DFT results

| crystal | space group | system | theory | result |
|---|---|---|---|---|
| potassium hydroxide (KOH) | Cmc2_1 | - | the Bethe-Salpeter equation (on r2SCAN's bands) | Bethe-Salpeter binding energy Eb of the first singlet exciton 1.061 eV; energy offset ΔE of the lowest optically bright exciton from the lowest singlet state 233 meV; energy difference ΔE between the first non-dark singlet state and the lowest singlet state 233 meV; total oscillator strength density of the lowest-lying bright exciton 1.74 per nm³; lowest bright exciton oscillator strength for optimally polarised light 5.2 per nm³; ΔEST 216.2 meV |
| Dy4Mg2ZrGeO12 | P-1 | gap: G0W0 | the Bethe-Salpeter equation (on r2SCAN's bands) | Bethe-Salpeter binding energy Eb of the first singlet exciton 1.026 eV; energy offset ΔE of the lowest optically bright exciton from the lowest singlet state 0.000 meV; energy difference ΔE between the first non-dark singlet state and the lowest singlet state 0.000 meV; total oscillator strength density of the lowest-lying bright exciton 0.12 per nm³; lowest bright exciton oscillator strength for optimally polarised light 0.4 per nm³; ΔEST 150.9 meV |
| B6O7N5H11 | P2_1 | - | the Bethe-Salpeter equation (on r2SCAN's bands) | Bethe-Salpeter binding energy Eb of the first singlet exciton 1.579 eV; ΔEST 329.2 meV; lowest bright exciton oscillator strength for optimally polarised light 23.7 per nm³; total oscillator strength density of the lowest-lying bright exciton 7.88 per nm³; energy difference ΔE between the first non-dark singlet state and the lowest singlet state 12 meV; energy offset ΔE of the lowest optically bright exciton from the lowest singlet state 12 meV |
| VO(AsO4) | P4/n | - | the Bethe-Salpeter equation (on r2SCAN's bands) | Bethe-Salpeter binding energy Eb of the first singlet exciton 1.293 eV; energy difference ΔE between the first non-dark singlet state and the lowest singlet state 0.000 meV; ΔEST 463.7 meV |
| Hf2Ti2V2O13 | Cmm2 | gap: G0W0 | the Bethe-Salpeter equation (on r2SCAN's bands) | Bethe-Salpeter binding energy Eb of the first singlet exciton 1.152 eV; energy difference ΔE between the lowest bright exciton and the lowest singlet state 779 meV; energy difference ΔE between the first non-dark singlet state and the lowest singlet state 616 meV; total oscillator strength density of the lowest-lying bright exciton 0.38 per nm³; lowest bright exciton oscillator strength for optimally polarised light 1.1 per nm³; ΔEST 24.5 meV |
| Ag(C3H4N2)2(BF4) | P-1 | - | the Bethe-Salpeter equation (on r2SCAN's bands) | Bethe-Salpeter binding energy Eb of the first singlet exciton 1.642 eV; ΔEST 921.1 meV; lowest bright exciton oscillator strength for optimally polarised light 0.4 per nm³; total oscillator strength density of the lowest-lying bright exciton 0.15 per nm³; energy difference ΔE between the first non-dark singlet state and the lowest singlet state 0.000 meV; energy offset ΔE of the lowest optically bright exciton from the lowest singlet state 0.000 meV |
| titanite (calcium titanium silicate) | C2/c | - | the Bethe-Salpeter equation (on r2SCAN's bands) | Bethe-Salpeter binding energy Eb of the first singlet exciton 1.162 eV; energy offset ΔE of the lowest optically bright exciton from the lowest singlet state 0.000 meV; energy difference ΔE between the first non-dark singlet state and the lowest singlet state 0.000 meV; total oscillator strength density of the lowest-lying bright exciton 1.92 per nm³; lowest bright exciton oscillator strength for optimally polarised light 5.7 per nm³; ΔEST 178.4 meV |
| potassium cadmium trichloride (KCdCl3) | Pnma | gap: G0W0 | the Bethe-Salpeter equation (on r2SCAN's bands) | Bethe-Salpeter binding energy Eb of the first singlet exciton 0.760 eV; energy offset ΔE of the lowest optically bright exciton from the lowest singlet state 13 meV; energy difference ΔE between the first non-dark singlet state and the lowest singlet state 13 meV; total oscillator strength density of the lowest-lying bright exciton 0.95 per nm³; lowest bright exciton oscillator strength for optimally polarised light 2.9 per nm³; ΔEST 398.1 meV |
| C10H17 | P-1 | - | the Bethe-Salpeter equation (on r2SCAN's bands) | Bethe-Salpeter binding energy Eb of the first singlet exciton 1.102 eV; ΔEST 2077.7 meV; energy difference ΔE between the first non-dark singlet state and the lowest singlet state 93 meV |
| yttrium titanium tantalate (YTiTaO6) | P3 | gap: G0W0 | the Bethe-Salpeter equation (on r2SCAN's bands) | Bethe-Salpeter binding energy Eb of the first singlet exciton 1.012 eV; energy difference ΔE between the first non-dark singlet state and the lowest singlet state 0.000 meV; ΔEST 171.4 meV |
| BaNbF7 | P2_1/m | gap: G0W0 | the Bethe-Salpeter equation (on r2SCAN's bands) | Bethe-Salpeter binding energy Eb of the first singlet exciton 3.080 eV; energy difference ΔE between the first non-dark singlet state and the lowest singlet state 255 meV; ΔEST 171.3 meV |
| GeTe2Se2S6O18F6 | P-1 | - | the Bethe-Salpeter equation (on r2SCAN's bands) | Bethe-Salpeter binding energy Eb of the first singlet exciton 1.468 eV; energy offset ΔE of the lowest optically bright exciton from the lowest singlet state 0.000 meV; energy difference ΔE between the first non-dark singlet state and the lowest singlet state 0.000 meV; total oscillator strength density of the lowest-lying bright exciton 0.22 per nm³; lowest bright exciton oscillator strength for optimally polarised light 0.7 per nm³; ΔEST 1570.9 meV |
| Ti2GeO6 | I41/amd | gap: G0W0 | the Bethe-Salpeter equation (on r2SCAN's bands) | Bethe-Salpeter binding energy Eb of the first singlet exciton 0.401 eV; energy offset ΔE of the lowest optically bright exciton from the lowest singlet state 47 meV; energy difference ΔE between the first non-dark singlet state and the lowest singlet state 47 meV; total oscillator strength density of the lowest-lying bright exciton 0.96 per nm³; lowest bright exciton oscillator strength for optimally polarised light 1.4 per nm³; ΔEST 13.2 meV |
| TeSeO4 | Pbam | - | the Bethe-Salpeter equation (on r2SCAN's bands) | Bethe-Salpeter binding energy Eb of the first singlet exciton 0.501 eV; energy offset ΔE of the lowest optically bright exciton from the lowest singlet state 0.000 meV; energy difference ΔE between the first non-dark singlet state and the lowest singlet state 0.000 meV; total oscillator strength density of the lowest-lying bright exciton 1.42 per nm³; lowest bright exciton oscillator strength for optimally polarised light 4.3 per nm³; ΔEST 395.2 meV |
| NaPTeO5 | P-1 | - | the Bethe-Salpeter equation (on r2SCAN's bands) | Bethe-Salpeter binding energy Eb of the first singlet exciton 1.007 eV; ΔEST 590.6 meV; lowest bright exciton oscillator strength for optimally polarised light 3.9 per nm³; total oscillator strength density of the lowest-lying bright exciton 1.31 per nm³; energy difference ΔE between the first non-dark singlet state and the lowest singlet state 201 meV; energy offset ΔE of the lowest optically bright exciton from the lowest singlet state 201 meV |
| BONH2 | P2_1/m | - | the Bethe-Salpeter equation (on r2SCAN's bands) | Bethe-Salpeter binding energy Eb of the first singlet exciton 2.320 eV; ΔEST 229.4 meV; lowest bright exciton oscillator strength for optimally polarised light 25.4 per nm³; total oscillator strength density of the lowest-lying bright exciton 8.47 per nm³; energy difference ΔE between the first non-dark singlet state and the lowest singlet state 0.000 meV; energy offset ΔE of the lowest optically bright exciton from the lowest singlet state 0.000 meV |